* Ba3Y [Fm-3m]: MS2 formation energy 0.22 eV per atom
* MoRh [R-3m]: DFT-PBEsol formation energy -0.04 eV per atom
* Ca2IrZnC [P4/mmm]: DFT (r2SCAN) formation energy -0.35 eV per atom
* AgCuSi [P-6m2]: DFT-PBEsol formation energy 0.13 eV per atom